Calculated properties

crystal & symmetry & method & result \\
\hline
PdPt3Sb2 & C2/m & DFT (r2SCAN) & interband ε2 (0.5 eV) 94; interband ε2 (0.75 eV) 59; interband ε2 (1 eV) 41; interband ε2 (1.25 eV) 34; interband ε2 (1.5 eV) 29; interband ε2 (2 eV) 20 \\
ScAlSi & Pnma & DFT (r2SCAN) & interband ε2 (3 eV) 18; interband ε2 (5 eV) 12 \\
monoclinic KTlTe₅ & Cm & r2SCAN+rVV10 & interband ε2 (0.5 eV) 1.2; interband ε2 (0.75 eV) 16; interband ε2 (1 eV) 17; interband ε2 (1.25 eV) 12; interband ε2 (1.5 eV) 13; interband ε2 (2 eV) 22 \\
hexagonal Mg₃RhAu₂In₃ & P6̄2m & DFT (r2SCAN) & interband ε2 (0.5 eV) 91; interband ε2 (0.75 eV) 52; interband ε2 (1 eV) 39; interband ε2 (1.25 eV) 32; interband ε2 (1.5 eV) 28; interband ε2 (2 eV) 13 \\
γ-MoNi₃ & - & DFT (r2SCAN) & interband ε2 (0.5 eV) 34; interband ε2 (0.75 eV) 36; interband ε2 (1 eV) 53; interband ε2 (1.25 eV) 48; interband ε2 (1.5 eV) 50; interband ε2 (2 eV) 46 \\
tetragonal Mg₃Rh₂Pd & P4/mmm & DFT (r2SCAN) & interband ε2 (3 eV) 8.2; interband ε2 (5 eV) 4.9 \\
trigonal Ti₃MoGa₂C₂ & P3m1 & DFT (r2SCAN) & interband ε2 (0.5 eV) 58; interband ε2 (0.75 eV) 31; interband ε2 (1 eV) 32; interband ε2 (1.25 eV) 28; interband ε2 (1.5 eV) 25; interband ε2 (2 eV) 19 \\
orthorhombic HfRhZn₂ & Pmmn & DFT (r2SCAN) & interband ε2 (0.5 eV) 18; interband ε2 (0.75 eV) 12; interband ε2 (1 eV) 15; interband ε2 (1.25 eV) 19; interband ε2 (1.5 eV) 29; interband ε2 (2 eV) 22 \\
tetragonal Nb₅Cr₄Mn & P4/mmm & DFT (r2SCAN) & interband ε2 (0.5 eV) 22; interband ε2 (0.75 eV) 14; interband ε2 (1 eV) 16; interband ε2 (1.25 eV) 21; interband ε2 (1.5 eV) 24; interband ε2 (2 eV) 31 \\
Al2SbO6 & P42/mnm & DFT (r2SCAN) & interband ε2 (0.5 eV) 7.3; interband ε2 (0.75 eV) 1.8; interband ε2 (1 eV) 0.91; interband ε2 (1.25 eV) 1.2; interband ε2 (1.5 eV) 1.8; interband ε2 (2 eV) 1.4 \\
tetragonal HfTi₂ZnN & P4/mmm & DFT (r2SCAN) & interband ε2 (3 eV) 16; interband ε2 (5 eV) 6.4 \\
La2Au5Si3 & Ibam & DFT (r2SCAN) & interband ε2 (3 eV) 10; interband ε2 (5 eV) 7.7 \\